Computed values

germanium (100) surface, initially bare with p(2×2) buckled dimers, with 4.7 × 10¹⁴ Cl atoms/cm² adsorbed, reaction Cl(g) → Cl(surface), 1.28 nm² cell
functional: rev-vdW-DF2//r²SCAN+rVV10
remark: r2SCAN+rVV10 missed its lab check on metals
average reaction energy from zero to this coverage: -3.39 eV

reconstruction of the clean β-phase Ga2O3 (010) face, with 0.7 O removed per nm² and 2 Br put in place of each, reaction O(surface) + 2 HBr(g) → 2 Br(surface) + H2O(g), 1.37 nm² cell
functional: rev-vdW-DF2//r²SCAN+rVV10
remark: not checked against measurements; a rebuilt layer, which a real surface needn't reach
average reaction energy from zero to this coverage: -2.94 eV